Crystal; Symmetry; System; Functional; Remark; Result
Ag5In2Sn; Pmmm; neutral Ag-on-Sn antisite, 32-atom cell; HSE06; doubtful: the k-mesh, or the interpolation on it, may be too coarse; density of states N(E) averaged over approximately EF ± 0.4 eV 0.269 states/eV per atom
Al1 In1 Se3; R3m, #160; sheet, 1 layer thick; HSEsol; -; "calculated lowest direct bandgap 1.637 eV; mh* (harmonic average over directions) 0.571 m_0"
Au2 Si2 Th1(100); I4/mmm, #139; 4.3-Å-thick slab; MS0; doubtful: it includes the strain energy of another functional's geometry; surface energy γ 1.24 J/m2
Cr9 Mo1 W3; R3m, #160; -; PET-OMat-S (machine-learned potential); -; formation energy 0.09 eV/atom
Cl1 H1 S1 Zr1; R3m, #160; neutral V_S center, 28 atoms/cell; HSE06+D3(BJ); -; "calculated widest gap in the density of states around EF 1.647 eV; calculated energy gap between occupied and unoccupied states 0.995 eV"
Ge5 Si6 Sn1; P-4m2, #115; neutral Sn_Ge center (site 1 of 3), 24-atom supercell, elemental reference states; r²SCAN; -; defect formation energy 0.48 eV
Au1 Hf1 Pd2(110); P4/mmm, #123; 7.3-Å-thick slab; TM; doubtful: it includes the strain energy of another functional's geometry; surface energy γ 1.71 J/m2
delafossite LaCuO₂; R-3m, #166; -; HSE06; -; "calculated widest gap in the density of states around EF 3.868 eV; calculated energy gap between occupied and unoccupied states 3.868 eV"
Bi2 S1 Sb2 Te5; P2/m, #10; sheet, 1 layer thick; HSE06+D3; -; electron effective mass m* 0.11 m_0
fluorite-type radium fluoride(111); -; 11.0-Å-thick slab; HISS; -; calculated lowest direct bandgap 8.371 eV
Ag1 Se4 Te1(110); P2/c, #13; 7.9-Å-thick slab; PBEsol; -; vacuum work function 4.96 eV
Ge1 O8 Sc1 Si1 Ta1; I-4m2, #119; Nb_Ta center, substitution level 1/4; SevenNet-l3i5+D3(BJ) (machine-learned potential); -; substitutional energy 1.21 eV
Pt3 Se6 Ta1 Te2; P3m1, #156; neutral Te_Pt center (site 3 of 3), 36 atoms/cell; r²SCAN+D3(BJ); -; "average displacement of first-nearest-neighbor atoms away from the defect site 0.233 Å; maximum change in position of a host atom 0.295 Å"
Ba2 Nb4 O15 Sr3; P3m1, #156; -; PBEsol; -; electron effective mass m* 0.80 m_0
La3Zn2; I4/mmm; (110) surface, 7.9 Å film; vdW-DF3-opt2; doubtful; density of states N(E) averaged over approximately EF ± 0.2 eV 0.918 states/eV per atom
Ca3Cu2Zn2Sb4; P-3m1; -; TASK; -; density of states N(E) averaged over approximately EF ± 0.4 eV 0.025 states/eV per atom